Calculated properties

Al6CuNi3 (space group P3m1), +2.25% shear strain between [1-100] and [0001] | DFT (r2SCAN) | mean distance to the nearest neighbour 2.408 Å | shortest distance from Cu to its first shell of neighbours 2.478 Å | longest distance from Cu to its first shell of neighbours 2.738 Å
Zn4CuAg (space group C2/m), -4.5% biaxial strain in the (100) plane, other dimensions held | DFT (r2SCAN) | mean distance to the nearest neighbour 2.534 Å | shortest distance from Zn to its first shell of neighbours 2.505 Å | longest distance from Zn to its first shell of neighbours 2.910 Å
Mg3Ag5 (space group C2/m), on the lattice of Ag5Ga3 | DFT (r2SCAN) | mean distance to the nearest neighbour 2.822 Å | mean distance from the Mg site to its 12 nearest neighbours 2.879 Å
CrGd2O6 (space group I-42m), on the lattice of Gd2MoO6 | DFT-PBEsol | mean distance to the nearest neighbour 1.953 Å | mean distance from the Cr site to its 4 nearest neighbours 1.653 Å